* amorphous Ga-Zn oxide (Ga:Zn = 1:1), O atom (bonded to 1 Ga and 2 Zn; 3.86 Å from the defect) at an O vacancy holding two H (charge +2; as one H on metal and a hydroxyl; the missing O was bonded to 2 Ga and 1 Zn; nearest metals Zn at 1.7 Å, Ga at 1.8 Å, Ga at 3.0 Å, Ga at 3.1 Å and Ga at 3.6 Å): HSE06 on r2SCAN geometries (remark: such values missed their lab check; a learned potential made the glass; includes a lasting rearrangement of the glass) ¹⁷O QCC (C_Q) 5.41 MHz